Simulation summary

Crystal; Symmetry; Case; Theory; Result
beta-Cu2V2O7; C2/c; (11-1) surface, ending in CuO3 over CuO; DFT (r2SCAN); moment within spheres of topmost atoms (Cu) 0.59 μB
Fe2Rh4ZnGa; P4/mmm, No. 123; (101)-oriented surface, terminated by a half layer of ZnGa over 2 Rh; DFT (r2SCAN); "moment within spheres of topmost atoms (Rh) 0.65 μB; moment within spheres of topmost atoms (Fe) 3.38 μB"
Cs2CrCl4; I4/mmm, No. 139; (110)-oriented surface, terminated by a half layer of Cl over Cs2CrCl2; r²SCAN+rVV10; moment within spheres of topmost atoms (Cr) 3.36 μB
inverse spinel NiGa2O4; Imma, No. 74; (011)-oriented surface, terminated by a half layer of Ni2Ga over O; r²SCAN+U; moment within spheres of topmost atoms (Ni) 1.58 μB
Ba2CaCu2HgO6; P4/mmm, No. 123; (101)-oriented surface, terminated by CuO over Ba; DFT (r2SCAN); moment within spheres of topmost atoms (Cu) 0.46 μB
La5Si3; I4/mcm, No. 140; (112)-oriented surface, terminated by a half layer of La over La; DFT (r2SCAN); moment within spheres of topmost atoms (La) 0.29 μB
MoF3; R-3c, No. 167; (0001)-oriented surface, terminated by a half layer of F over Mo; r²SCAN+U; moment within spheres of topmost atoms (Mo) 1.56 μB
BaCu(SeO3)2; C2/c, No. 15; (100)-oriented surface, terminated by O over Se; DFT (r2SCAN); moment within spheres of topmost atoms (Cu) 0.66 μB
L21 UAu2In; -; (100)-oriented surface, terminated by a half layer of Au over UIn; DFT (r2SCAN); moment within spheres of topmost atoms (U) 2.59 μB
Zr5FeSb3; P63/mcm, No. 193; (10-10)-oriented surface, terminated by 2 Sb over 2 Zr; DFT (r2SCAN); moment within spheres of topmost atoms (Fe) 2.34 μB
Mn2TaAl; Fm-3m, No. 225; (110)-oriented surface, terminated by Mn2TaAl over Mn2TaAl; DFT (r2SCAN); "moment within spheres of topmost atoms (Mn) 3.48 μB; moment within spheres of topmost atoms (Ta) 0.89 μB"
CoCr2Se4; C2/m, No. 12; (100)-oriented surface, terminated by Cr over Se; DFT (r2SCAN); "moment within spheres of topmost atoms (Cr) 2.82 μB; moment within spheres of topmost atoms (Co) 2.28 μB"
PuOsB4; Cmmm, No. 65; (110)-oriented surface, terminated by 2 B over Pu; DFT (r2SCAN); moment within spheres of topmost atoms (Pu) 4.49 μB
Mn2Sc2O7; Fd-3m, No. 227; (110)-oriented surface, terminated by a half layer of O over a half layer of MnSc, a half layer of O and MnScO3; r²SCAN+U; moment within spheres of topmost atoms (Mn) 2.58 μB
FeCo3Ga2; P-3m1, No. 164; (10-11)-oriented surface, terminated by 0.5 Co (out of 3 Co) over a half layer of Ga, 2.5 Co (out of 3 Co) and Fe2Ga; DFT (r2SCAN); "moment within spheres of topmost atoms (Co) 1.90 μB; moment within spheres of topmost atoms (Fe) 3.01 μB"
CoV2Se4; C2/m; (20-1) surface, ending in Se over VSe; DFT (r2SCAN); "moment within spheres of topmost atoms (V) 1.49 μB; moment within spheres of topmost atoms (Co) 2.28 μB"